Crystal & Symmetry & Case & Method & Remark & Result \\
\hline
Al4As3Sb & P3m1 & - & PET-MAD-S 1.6 (machine-learned potential) & - & formation energy -0.49 eV/atom \\
indium monoselenide & - & freestanding sheet, two monolayers stacked with a 180° twist, selenium above indium & HSE06 & - & computed band gap 1.82 eV \\
GeSb2Se4 & - & freestanding sheet, two monolayers stacked with a 180° twist, selenium above selenium & LDA & doubtful & work function 5.83 eV \\
S3Sn2Te & C2 & - & r2SCAN & - & density 3.959 g/cm³; mean distance to the nearest neighbour 2.473 Å; lattice constant a 11.60 Å; lattice constant b 6.008 Å; lattice constant c 6.324 Å; β of the conventional cell 118.6 ° \\
CdHg2STe2 & P3m1 & - & PET-MAD-S 1.6 (machine-learned potential) & - & formation energy -0.35 eV/atom \\
CdHg2S4Zn & Pm & superlattice with a 3 + 3 repeat & PW91 & - & electron effective mass 0.07 m_e \\
GaInSb2 & P3m1 & superlattice with a 2 + 2 repeat & PBEsol & - & volume 31.4 Å³/atom \\
GeSi3Ta2Ti2 & Pmmm & superlattice with a 1 + 1 repeat & PBEsol & - & density 8.440 g/cm³; mean distance to the nearest neighbour 2.575 Å; lattice constant a 3.556 Å; lattice constant b 4.526 Å; lattice constant c 7.513 Å; mean distance from Ti to its 12 nearest neighbours 2.802 Å \\